Computed values

Crystal  Case  Functional  Remark  log10[k(250 °C)/s⁻¹] for the adsorbed precursor state reacting
Cu2O(100) with 5.6 bridging OH per nm² (a model of copper's native oxide)  reaction RuCpEt(CO)2 → C9H9O2Ru* + H* (by C-H scission; RuCpEt(CO)2 = dicarbonyl(cyclopentadienyl)(ethyl)ruthenium), 1.43 nm² cell, gas at 10 Pa  transition-state theory on HSE06-D3(BJ)//r2SCAN+rVV10  r2SCAN+rVV10 missed its lab check on sticking probabilities; with estimated vibrations  0.1
OH-terminated amorphous SiO₂ (4.1 OH nm⁻²)  reaction [CH3O3S]* + Ru(tmm)(CO)3 → [CH3O3S]Ru(tmm)(CO)2* + CO (Ru(tmm)(CO)3 = tricarbonyl(trimethylenemethane)ruthenium) at a full inhibitor layer of methanesulfonic acid (bound by MeSO3H + OH* → CH3SO3* + H2O; 3.4 per nm²), less one molecule per cell,, in-plane cell area 1.45 nm², pressure of the gas 10 Pa  transition-state theory on rev-vdW-DF2//r2SCAN+rVV10  not checked against measurements; an unconfirmed saddle; one patch of a glass that a learned potential made; the slab has a lower form; with estimated vibrations  -7.2